hexagonal Ni3LiSiB in P6/mmm was studied in r2SCAN, where its magnetization M equals 0.00 μB per atom. orthorhombic Pt3Mn2HfSb3 in Imm2 was studied in r2SCAN, where its magnetization M equals 1.00 μB per atom.